harmonic transition-state theory on optB88-vdW//rev-vdW-DF2 predicts that *CH3CCHCCH2 → *CH3CCHCCH + *H on NiAl(100) (Al-terminated) (remark: the same calculation in rev-vdW-DF2 missed its lab check on barriers) has a log10 kf(200 °C) in s⁻¹ of 4.0, a log10 kf(300 °C) in s⁻¹ of 5.7, a log10 kf(400 °C) in s⁻¹ of 6.9 and a 300 °C reverse rate constant per site at unit coverages, log10(k/s⁻¹) of 4.4.